{"formula": "rock-salt BaS", "sg": "Fm-3m", "case": "+2% uniaxial strain along [001]", "xc": "PET-MAD-S 1.6 (machine-learned potential)", "energy relative to the unstrained cell [meV/atom]": 3.539, "uniaxial stress, positive in tension [GPa]": 1.642}
{"formula": "ordered MoSSe0.5Te0.5", "sg": "P3m1, trigonal", "case": "(0001) in-plane biaxial strain of +3%", "xc": "DFT (LDA)", "energy relative to the unstrained cell [meV/atom]": 25.59, "mean in-plane stress, positive in tension [GPa]": 6.798}